Calculated properties

formula & symmetry & case & method & remark & result \\
\hline
CrMnRuSb & F$\bar{4}$3m & - & PBEsol & doubtful & heat of formation 0.04 eV/atom \\
(110) Cs$_{2}$AgGaCl$_{6}$ surface & Fm$\bar{3}$m & 14.3 Å film & HSE06 & - & ionisation energy 7.36 eV \\
Ga3AlAs4 & P21 & Cd substituting for Ga (site 3 of 3), 1 in 12 & HSE06 & doubtful: it includes the strain energy of another functional's geometry & substitution energy E$_{sub}$ 1.00 eV \\
MgYPd2 & P4/mmm & neutral Y vacancy, 32-atom cell, from the pure elements & HSE06 & doubtful: it includes the strain energy of another functional's geometry & E$_{f}$ 2.27 eV \\
B2 TiRu & Pm-3m & Pb substituting for Ru, 12.5% Pb & MS-PBEl & - & density of electronic states g(E) within roughly 0.4 eV on either side of the Fermi level 0.659 states/eV per atom \\
Mg$_{4}$AuCu & I422 & Au$_{Mg}^{0}$, 48-atom cell & PBEsol & - & density of electronic states g(E) within roughly 0.4 eV on either side of the Fermi level 0.360 states/eV per atom \\
AuSn$_{2}$ & C2/c & - & BLYP & - & density of electronic states g(E) within roughly 0.4 eV on either side of the Fermi level 0.439 states/eV per atom \\
CaSb & P$\bar{6}$2m & Bi$_{Sb}$ (site 2 of 2), 1 in 18 & rMS-RPBEl & - & theoretical HOMO-LUMO gap 0.000 eV \\
SrCaCuGe$_{2}$Si & Fmmm & Ge$_{i}^{0}$, 24-atom cell, from the pure elements & r2SCAN & - & E$_{f}$ 1.92 eV \\
Sc$_{5}$AsSe$_{4}$ & Immm & - & PET-OMAD-S (machine-learned potential) & - & lowest optical phonon frequency at Γ (imaginary shown as negative) 71.85 cm^-1 \\
Ga$_{5}$NAs$_{4}$ & Imm2 & Va$_{Ga}^{0}$ (next to 1 N), 30-atom cell & r2SCAN & - & density of electronic states g(E) within roughly 0.4 eV on either side of the Fermi level 0.253 states/eV per atom \\
Ag4Ga4Se7S & P1 & - & HSE06 & - & harmonic average of the effective mass of holes over crystal directions 0.344 mₑ; energy of mixing ΔE$_{mix}$ (reference states: AgGaS$_{2}$ and AgGaSe$_{2}$, both in space group Pna21) 1.377 meV atom⁻¹ \\